First-principles data

1. C4H5O2N3 (P21): r2SCAN+rVV10 electrons per atom (filled shells, C 2p) 2.4, band centre from the valence band top (filled shells, C 2p) -5.56 eV, electrons per atom (filled shells, H 1s) 0.5, band centre from the valence band top (filled shells, H 1s) -7.91 eV, electrons per atom (filled shells, O 2p) 4.7, band centre from the valence band top (filled shells, O 2p) -2.87 eV